First-principles data

Formula & Space group & Method & Remark & Formation energy per atom [eV per atom] \\
\hline
Ti3WCN & Imm2 & DFT (PBE) & - & -0.8 \\
FeCoNi4B6 & Cm & DFT (PBEsol) & doubtful: it includes the strain energy of another functional's geometry & -0.4 \\